Simulation summary

We ran r²SCAN+rVV10//rev-vdW-DF2 on the bond-breaking step CH₄* → CH₃* + H* on carbon-precovered molybdenum (321), 5.4 C nm⁻² (surface cell area 1.11 nm²) (remark: the same calculation in rev-vdW-DF2 missed its lab check on clean surfaces' barriers; the layer has a lower arrangement that the search missed; the surface itself rearranges; counts from the reactant's rearranged layer; it binds differently on the clean surface) and found that its E_TS(covered) − E_TS(clean), both relative to the gas phase is -0.30 eV.